Computed values

Formula & Case & Functional & Remark & E_act vs. separately adsorbed reactants [eV] \\
\hline
surface reaction H2O(ads) + I(ads) → HI(ads) + OH(ads) on Mo(111) & - & r2SCAN+rVV10//rev-vdW-DF2 & the same calculation in rev-vdW-DF2 missed its lab check & 1.68 \\
surface reaction CH3CH2OH(ads) + Cl(ads) → CH3CH2O(ads) + HCl(ads) on Ru(0001) & - & r2SCAN+rVV10//rev-vdW-DF2 & the same calculation in rev-vdW-DF2 missed its lab check & 1.95 \\
reaction NH3* + Br* → NH2* + HBr* on Si-terminated tetragonal MoSi2(112) & - & optB88-vdW//rev-vdW-DF2 & the same calculation in rev-vdW-DF2 missed its lab check; a lower minimum lies just before the saddle & 1.19 \\
reaction Rh(MeCp)* + O* → Rh(cyclo[C(CH2)CHCHCHCH])* + OH* on Rh(211) & - & rev-vdW-DF2 & this method missed its lab check & 1.36 \\
surface reaction Ir(CH2CHCH2)2(ads) + O(ads) → Ir(CH2CHCH2)(CH2CCH2)(ads) + OH(ads) on Ir(211) & - & rev-vdW-DF2 & this method missed its lab check & 1.63 \\
reaction SiH4* + Br* → SiH3* + HBr* on Si-terminated ZrSi2(021) (axes c < a < b) & - & RPBE//rev-vdW-DF2 & a lower path, on which other bonds change too, may exist & 1.70 \\
conversion of adsorbed MoCl5 and adsorbed SiI3 into adsorbed MoCl4 and adsorbed SiClI3 on Si-terminated Mo3Si(110) & - & r2SCAN+rVV10//rev-vdW-DF2 & the same calculation in rev-vdW-DF2 missed its lab check & 0.96 \\
reaction TiI4* + SiI3* → TiI3* + SiI4* on the Si-terminated C54-TiSi2(111) surface & - & optB88-vdW//rev-vdW-DF2 & the same calculation in rev-vdW-DF2 missed its lab check; close to its periodic image, so may depend on the cell's size & 0.72 \\
reaction Ni(tmeda)Cl2* + Si* → Ni(tmeda)Cl* + SiCl* on Si-terminated NiSi2(111) & tmeda: tetramethylethylenediamine & optB88-vdW//rev-vdW-DF2 & the same calculation in rev-vdW-DF2 missed its lab check; further bonds break past the saddle & 0.73 \\
reaction N(CH3)2* + NH3* → HN(CH3)2* + NH2* on N-terminated ε-TaN(10-11) & - & r2SCAN+rVV10//rev-vdW-DF2 & the same calculation in rev-vdW-DF2 missed its lab check & 1.15 \\
the reaction Al(CH3CH(CH2)CH3)2* + ScI3* → Al(CH3CH(CH2)CH3)2I* + ScI2* on Al/Sc-terminated Al3Sc(111) & - & RPBE//rev-vdW-DF2 & close to its periodic image, so may depend on the cell's size & 1.55 \\
elementary step *ZnF + *H → *Zn + *HF over W(110) & - & r2SCAN+rVV10//rev-vdW-DF2 & the same calculation in rev-vdW-DF2 missed its lab check; the saddle is only one stage's, and another may be higher; DFT didn't follow the whole path & 1.61 \\
surface reaction CH2NC(ads) + O(ads) → CHNC(ads) + OH(ads) on Co(0001) & - & rev-vdW-DF2 & this method missed its lab check & 1.28 \\
reaction HBr* + O* → OH* + Br* on Si-terminated Mo5Si3(110) & - & optB88-vdW//rev-vdW-DF2 & the same calculation in rev-vdW-DF2 missed its lab check & 0.06 \\